Computed values

rev-vdW-DF2 run on CH₃C(C)CH₂(ads) → CH₃C(C)CH(ads) + H(ads) on Si-terminated TaSi₂(101̄2) (remark: not checked against measurements; the surface itself rearranges) finished: ΔEr (each adsorbed species calculated separately) = -0.38 eV
r²SCAN+rVV10//rev-vdW-DF2 run on decomposition of adsorbed Mo(C₆H₆)(CO)₂ to adsorbed Mo(CO)₂ and adsorbed C₆H₆ on the Mo(110) surface (remark: this method puts whole depositions too far uphill) finished: ΔEr (each adsorbed species calculated separately) = -0.17 eV
optB88-vdW//r²SCAN+rVV10 run on a-InGaZnO₄ with a surface OH coverage of 6.9 per nm², reaction [C6H6N]* + MoO2Cl2 → Cl* + [C6H6N]MoO2Cl at a full inhibitor layer of aniline (bound by aniline + OH* → C6H6N* + H2O; 4.3 per nm²), 1.16 nm² cell (remark: not checked against measurements; one patch of a glass that a learned potential made; the slab has a lower form) finished: adsorbed-product state energy with respect to the isolated reactants = -1.03 eV, overall energy change of reaction from isolated reactants to isolated products = 0.01 eV
rev-vdW-DF2 run on the reaction AlH2(EtCp)* → AlH2* + (EtCp)* on Al/Co-terminated CoAl(110) (remark: this method puts whole depositions too far uphill) finished: ΔEr (each adsorbed species calculated separately) = 0.14 eV
RPBE//rev-vdW-DF2 run on the reaction CH3C(CH)NC(CH3)(O)O* → CH3C(CH)N* + CH3C(O)O* on Cu(111) (remark: not checked against measurements) finished: ΔEr (each adsorbed species calculated separately) = -1.07 eV
r²SCAN+rVV10//rev-vdW-DF2 run on the reaction Ir(acac)(CO)* → Ir(CO)* + acac* on Ir(111), acac: acetylacetonate (remark: this method puts whole depositions too far uphill) finished: ΔEr (each adsorbed species calculated separately) = 0.31 eV
r²SCAN+rVV10 run on hydroxylated m-ZrO₂(1̄11), bridging OH coverage 4.5 nm⁻², reaction [C5H7O2]* + Ru(tmm)(CO)3 → [C5H7O2]Ru(tmm)(CO)2* + CO (Ru(tmm)(CO)3 = tricarbonyl(trimethylenemethane)ruthenium) at a full inhibitor layer of acetylacetone (enol) (bound by Hacac + OH* → C5H7O2* + H2O; 3.0 per nm²), less one molecule per cell,, 1.33 nm² cell (remark: not checked against measurements; the reference layer relaxed to a lower form) finished: adsorbed-product state energy with respect to the isolated reactants = 1.28 eV, overall energy change of reaction from isolated reactants to isolated products = 1.18 eV
RPBE//r²SCAN+rVV10 run on slab of Si(110) whose top-layer atoms are each capped with one H, etch step (*Si)(*SiH)SiH2 + H(g) → (*SiH)SiH3 + *Si• (H• breaking the Si-Si back bond; once the site has reacted with 1 H2), 1.25 nm² cell (remark: not checked against measurements) finished: energy of the product state with respect to the non-interacting reactants = -1.58 eV
r²SCAN+rVV10 run on a-SiO₂ with a surface OH coverage of 4.1 per nm², reaction [C2H3O2]* + Mo(C6H6)2 → [C2H3O2]Mo(C6H6)* + C6H6 at a full inhibitor layer of acetic acid (bound by AcOH + OH* → C2H3O2* + H2O; 3.4 per nm²), less one molecule per cell,, 1.45 nm² cell (remark: not checked against measurements; a structure isn't fully relaxed; one patch of a glass that a learned potential made; the slab has a lower form) finished: overall energy change of reaction from isolated reactants to isolated products = 1.28 eV
r²SCAN+rVV10//rev-vdW-DF2 run on the reaction CH3NCH* → CH3NC* + H* on Al/Rh-terminated RhAl(110) (remark: not checked against measurements) finished: ΔEr (each adsorbed species calculated separately) = 0.00 eV
optB88-vdW//rev-vdW-DF2 run on Ti(C₂H₅)F₃* → TiF₃* + C₂H₅* on the Al-terminated γ-TiAl (110) surface (remark: this method puts whole depositions too far uphill) finished: ΔEr (each adsorbed species calculated separately) = 0.63 eV
rev-vdW-DF2 run on CCCHCHCC(ads) → CCCHCCC(ads) + H(ads) on IrAl(110) with mixed Al/Ir termination (remark: not checked against measurements) finished: ΔEr (each adsorbed species calculated separately) = 0.93 eV
rev-vdW-DF2//r²SCAN+rVV10 run on a-TiO₂ with a surface OH coverage of 4.1 per nm², reaction HfCp(OMe)3 → Hf(C5H5)(OMe)2* + OMe* (HfCp(OMe)3 = (cyclopentadienyl)trimethoxohafnium), 1.46 nm² cell (remark: not checked against measurements; one patch of a glass that a learned potential made) finished: adsorbed-product state energy with respect to the isolated reactants = -1.43 eV
r²SCAN+rVV10//rev-vdW-DF2 run on the reaction Al(CH3)ClI* → Al(CH3)Cl* + I* on Al-terminated Al3Ta(110) (remark: this method puts whole depositions too far uphill) finished: ΔEr (each adsorbed species calculated separately) = 0.34 eV
optB88-vdW//rev-vdW-DF2 run on reaction Al(Me-amd)I* → AlI* + Me-amd* on Al-terminated θ-CuAl2(001), Me-amd: N,N'-dimethylacetamidinate (remark: this method puts whole depositions too far uphill) finished: ΔEr (each adsorbed species calculated separately) = 0.35 eV
RPBE//r²SCAN+rVV10 run on Rh(111) clean surface, reaction NMe2* → MeN=CH2* + H* (ligand's decomposition on a metal; following HNMe2 → NMe2* + H), 0.99 nm² cell (remark: not checked against measurements; its electronic state is in doubt; r2SCAN+rVV10's magnetism here may be an artefact) finished: ΔE_rxn = -0.15 eV